First-principles data

Si vacancy near the SiO$_{2}$/Si(001) interface (model 3), 3.3 Å on the Si side of interface 2, site bonded to 4 Si atoms
functional: HISS
remark: one site in one model; one charge is only metastable; a nearby site is lower; a lower state of another sort isn't counted; includes a wider rearrangement of the stack; the defect moves or rebonds away from this site; the same calculation in HSE06 missed its lab check
ε(0/-1) − E$_{VBM}$, Si: 1.44 eV